DFT results

MACE-MPA-0 (machine-learned potential) predicts that monoclinic Al2 As7 Ga5 In1 Sb1 in No. 6 (uniaxial [001] strain of +1%) has an atomic volume of 25.2 Å3/atom.